According to r²SCAN, Y2CoGa3 (Cm) has a volume of 19 Å³/atom.
According to r²SCAN, SnWTi₂ (P4/mmm, No. 123) has a states at the Fermi level of 0.59 per eV per atom.